First-principles data

Mg2ZnCl6 [C2/m, monoclinic], (001) in-plane biaxial strain of +2%
functional: PBE+D3(BJ)
ε(0): 6.8

TaOSe [Cmmm]
functional: LDA
remark: doubtful: it includes the strain energy of another functional's geometry
formation energy per atom: -1.70 eV per atom